DFT results

Q: What does r2SCAN meta-GGA give for monoclinic Pt3NiW2 in #11 (pH: 0)?
A: The potential at which OH adsorbs in r2SCAN is 0.18 V and the electrosorption valency of OH in r2SCAN is -1.3.